Relaxed structures from a DFT study of the etch step *Ga + *OH + HF(g) + HF(g) → *Ga-F + HF(g) + H2O(g) (HF turning OH into H2O, with a second HF as the proton's relay) on hydroxylated β-Ga2O3(010), with 5.8 terminal OH and 5.8 bridging OH per nm²

They can include metastable forms, forms that only their symmetry keeps from distorting, and reference structures, such as a clean host or a free molecule. Many lattices were held, and may come from another functional. Learned potentials proposed many of the starting structures, and made any amorphous part.

A slab (1 F, 48 Ga, 31 H and 87 O atoms), relaxed in r2SCAN+rVV10 with the first 64 atoms held:
167
Lattice="11.595 0 0 -2.9132 11.8541 0 0 0 27.5" pbc="T T F"
H 0.086 2.013 6
H 5.876 2.017 6.003
H 3.481 5.823 6.08
H 9.279 5.826 6.08
H 0.776 6.104 6.14
H 6.575 6.106 6.142
H 3.143 9.469 6.338
H 8.938 9.467 6.337
O 2.661 6.245 6.365
O 8.458 6.245 6.366
O -0.102 5.953 6.536
O 5.697 5.956 6.537
O 2.764 10.25 6.752
O 8.56 10.249 6.751
O -0.211 1.915 6.909
O 5.583 1.913 6.912
H -0.789 7.461 7.334
H 5.008 7.463 7.335
H 4.661 0.448 7.402
H 10.461 0.448 7.402
H -1.98 11.414 7.382
H 3.818 11.414 7.382
H 4.384 3.201 7.571
H 10.173 3.206 7.567
Ga 0.117 4.928 8.009
Ga 5.914 4.929 8.009
Ga 2.827 6.977 7.999
Ga 8.624 6.977 8
O 1.466 0.061 8.066
O 7.263 0.061 8.067
O -1.32 7.886 8.054
O 4.477 7.888 8.054
O 1.3 11.826 8.139
O 7.098 11.827 8.137
O 1.547 3.789 8.156
O 7.344 3.789 8.156
O 4.306 3.982 8.152
O 10.102 3.982 8.155
O 1.374 8.075 8.207
O 7.172 8.075 8.207
Ga 1.709 9.922 8.244
Ga 7.506 9.922 8.243
Ga 1.116 1.959 8.26
Ga 6.912 1.959 8.261
Ga 2.921 4.041 9.534
Ga 8.717 4.042 9.535
Ga 4.236 1.048 9.645
Ga 10.034 1.049 9.644
O 2.686 2.036 9.598
O 8.483 2.036 9.598
O 0.06 5.902 9.586
O 5.857 5.903 9.587
O 2.857 5.961 9.554
O 8.654 5.961 9.555
Ga -0.029 7.827 9.558
Ga 5.768 7.827 9.558
O 0.17 9.835 9.603
O 5.967 9.835 9.604
Ga -1.381 10.825 9.586
Ga 4.416 10.825 9.586
O 2.834 9.941 9.747
O 8.632 9.941 9.747
O 0.026 1.931 9.768
O 5.823 1.93 9.769
O -1.295 7.895 11.045
O 4.495 7.897 11.027
O 1.546 3.85 11.131
O 4.144 3.983 11.082
O 9.941 3.969 11.06
Ga -0.035 4.832 11.078
Ga 5.753 4.849 11.101
Ga 2.89 7.001 11.07
Ga 8.7 7.01 11.066
O 1.323 8.009 11.133
O 7.123 8.021 11.135
O 4.288 0.045 11.194
O 10.061 0.057 11.203
Ga 1.33 1.879 11.228
Ga 7.112 1.874 11.24
O 7.332 3.85 11.15
Ga 1.555 9.99 11.219
Ga 7.353 10.008 11.217
O -1.4 11.817 11.156
O 4.395 11.816 11.172
Ga 5.673 7.829 12.516
O 2.782 2.048 12.65
Ga 2.979 4.045 12.629
Ga 8.768 4.043 12.582
O 0.03 5.892 12.591
O 5.832 5.909 12.628
O 2.818 5.973 12.589
O 8.593 5.956 12.576
Ga -0.113 7.809 12.569
O 0.107 9.791 12.648
O 8.556 2.071 12.699
O 5.903 9.81 12.687
O 2.729 9.896 12.745
O 8.515 9.944 12.747
Ga -1.457 10.808 12.708
Ga 4.317 10.818 12.737
Ga 4.353 1.052 12.752
Ga 10.142 1.072 12.758
O 0.166 1.923 12.755
O 5.967 1.93 12.782
O 10.035 4.059 14.049
O -1.415 7.858 14.021
O 4.382 7.877 14.004
O 1.616 3.887 14.129
O 4.194 4.089 14.144
Ga 0.073 4.864 14.118
Ga 8.629 6.927 14.124
Ga 2.801 6.96 14.136
O 7.088 7.963 14.115
O 7.38 3.946 14.249
Ga 5.803 4.906 14.184
O 1.231 7.934 14.162
Ga 1.463 9.924 14.242
Ga 7.29 10.002 14.247
O 10.069 0.059 14.307
Ga 1.441 1.882 14.258
Ga 7.204 1.896 14.314
O -1.43 11.805 14.263
O 1.404 11.833 14.251
O 4.378 11.801 14.313
Ga 5.641 7.841 15.346
O 2.852 2.07 15.556
Ga 8.959 4.033 15.581
Ga -0.328 7.855 15.552
O 0.054 9.687 15.609
O 0.08 2.022 15.665
O 5.839 1.957 15.705
O 8.592 2.18 15.658
Ga 3.043 3.966 15.731
O 0.125 5.956 15.658
O 2.845 6.01 15.725
O 8.562 5.951 15.707
O 5.843 9.613 15.708
Ga 4.255 0.961 15.832
O 5.757 6.047 15.757
O 2.766 9.805 15.763
O 8.533 9.909 15.772
Ga -1.388 10.813 15.829
Ga 10.06 1.102 15.877
Ga 4.386 10.765 15.865
H 1.952 6.039 16.121
H 5.691 2.785 16.214
H 0.36 2.647 16.365
H -0.326 5.431 16.381
H 5.215 5.464 16.412
H 9.12 6.46 16.377
H 2.224 10.21 16.487
H 8.007 10.372 16.48
O 4.611 4.111 16.866
F 1.666 4.013 16.97
O 10.215 4.153 16.953
O -1.413 7.533 17.03
O 1.578 11.761 17.29
O 7.352 11.838 17.291
H -1.796 8.326 17.419
O -1.204 11.517 17.475
O 4.598 11.55 17.468
H 0.704 11.624 17.702
H 6.473 11.702 17.694
H 0.906 0.11 17.773
H 6.686 0.104 17.764
H 4.36 4.072 17.795
H 9.894 4.325 17.842
